Computed values

With LDA, we obtain for the neutral point defect Cᵢ in La₂MoN₄Ti [P6̄m2] (32-atom cell, from the pure elements) (remark: doubtful: it includes the strain energy of another functional's geometry) a defect formation energy of 2.99 eV.

With LDA, we obtain for a two-dimensional crystal of GeS₂ [P4₂/nmc] (1 layer) an electron affinity of 3.84 eV.

With rVV10, we obtain for GeMgO₆Sn₄ [Pmm2] (remark: doubtful: the cell and its end members may not have kept one structure) an energy of mixing from MgSn5O6 and MgGe5O6 in the Pmm2 structure of 6.183 meV/atom.

Calculations on a two-dimensional crystal of PtS₈Sn₂V [P2] (1 layer) with vdW-DF2 (remark: doubtful: it includes the strain energy of another functional's geometry) yield an energy of formation of -0.41 eV/atom.

Calculations on Ga₂Li₂Na₄Zn [Cm] with PET-OMat-S (machine-learned potential) (remark: doubtful: the cell and its end members may not have kept one structure) yield an energy of mixing from Na6ZnGa2 and Li6ZnGa2 in the C2/m structure of 43.24 meV/atom.

With HSE03, we obtain for BaClO₂Sb [Cmcm] a theoretical band gap of 3.82 eV.

Calculations on ordered Si₀.₅Ge₀.₂Sn₀.₃ [Cm] with r2SCAN (remark: doubtful: it includes the strain energy of another functional's geometry) yield an energy of formation of 0.12 eV/atom.

Calculations on the (001) surface plane of niningerite (MgS) (5.2 Å film) with RPBE+D3 yield a surface energy of 0.61 J/m2.

With LDA, we obtain for CNa₄O₆Zr(100) surface [C2] (9.3 Å film) an electron affinity of 1.75 eV.

With r2SCAN, we obtain for the (0001) surface of ilmenite-type LiNbO3 [R-3] (9.5 Å film) an ionization energy of 7.04 eV.

With PBEsol, we obtain for the (110) surface of CuIn4 [Ccce] (10.9 Å film) a work function of 4.17 eV.

Calculations on TaNb3Ge2Se2 [C2] with PET-MAD-S 1.6 (machine-learned potential) yield an energy of formation of -0.55 eV/atom.

With HSE06@PBE, we obtain for the (010) surface of NaLiY2Se4 [C2/m] (8.1 Å film) an ionization energy of 5.54 eV.

With PET-MAD-S 1.6 (machine-learned potential), we obtain for the (001) surface of Ta2TiC3 [Immm] (9.4 Å film) a surface energy of 3.87 J/m2.

With BLYP, we obtain for MoO2 [Fd-3m] an energy of formation of -1.72 eV/atom. When MoO2 (monoclinic, P21/c) is measured, the formation enthalpy is -586 kJ/mol, or -2.02 eV/atom (298 K).

Calculations on the neutral point defect W_Te (site 5 of 6) in a sheet of Mo₃Se₂Te₆W (24-atom cell, from the pure elements) with rVV10 yield a defect formation energy of 3.88 eV.

With PET-OMAD-S (machine-learned potential), we obtain for the point defect P_Te (site 2 of 2) in IrSeTe [R3] (1 in 8) a substitution energy of -0.70 eV.

Calculations on Bi substituting for Te in CdHgSTe [R3m] (1 in 7) with PBEsol yield a lattice constant a of 4.346 Å, a lattice constant c of 21.73 Å, a mean distance from the doped site to its 4 nearest neighbours of 2.796 Å and a change in volume per atom of 0.320 %.

With LDA, we obtain for ordered Hf₀.₅Ti₀.₅N(110) surface [P4/mmm] (8.7 Å film) a surface energy of 1.77 J/m2.

With MS2, we obtain for GeSeSnTe [Pmn2₁] a theoretical widest gap near the Fermi level of 0.285 eV and a theoretical gap between filled and empty levels of 0.285 eV.

With PBEsol, we obtain for the neutral point defect Liᵢ in InN₅Sc₃Y [Cm] (30-atom cell) a largest shift of a host atom of 0.312 Å.

Calculations on a neutral Hf vacancy (next to 1 S and 5 Se) in Hf3SSe5 [Cm] (27-atom cell, from the pure elements) with r2SCAN+D3(BJ) yield a defect formation energy of 8.25 eV.

With r2SCAN, we obtain for Ag₄AlIn₃Te₈ [C2] a mean distance from In to its 4 nearest neighbours of 2.814 Å and a mean distance from Al to its 4 nearest neighbours of 2.650 Å.

Calculations on a neutral O vacancy (next to 2 Ru) in Sr2TiRuO6 [P4/mmm] (30-atom cell, from the pure elements) with BLYP (remark: doubtful: it includes the strain energy of another functional's geometry) yield a defect formation energy of 3.91 eV.